Calculated properties

gas-phase dissociation MnCp(NH2)⁻ → Mn(NH2) + Cp⁻ | ωB97M-V//ωB97X-D3(BJ) (remark: not checked against measurements; a ground state's spin is unsure) | dissociation energy at 0 K: 1.95 eV